We ran DFT (LDA) on Ru4Co5 in I4/mmm and found that its net spin moment is 0.15 Bohr magnetons per atom.
When MnCu4Hg5 in P4/mmm (-2.4% (001) biaxial strain) is calculated with r²SCAN+SOC, the net spin moment is 0.41 Bohr magnetons per atom.